Calculated properties

Compound; Space group; Method; Remark; ω_max(Γ) [cm-1]
Cs2SbOF5; I4mm; SevenNet-0 (machine-learned potential); without LO-TO splitting; 783
Cu2Ni3Co2; I4mm; EAM (force field); without LO-TO splitting; 308
Cr3CN; Cmcm; PBEsol; without LO-TO splitting; 682
Cd3Hg2STe4; R3m; Stillinger-Weber (force field); without LO-TO splitting; 329
Co2NiGe2; P-6m2; MACE-MPA-0 (machine-learned potential); "not the ground state; without LO-TO splitting"; 325
Ti2TaSi2; P4/mbm; PET-MAD-S 1.6 (machine-learned potential); without LO-TO splitting; 440
AlCuNi2; Pmmm; PET-OMat-S (machine-learned potential); without LO-TO splitting; 331
Zn4PdHf; P4/mmm; PET-OMAD-S (machine-learned potential); without LO-TO splitting; 193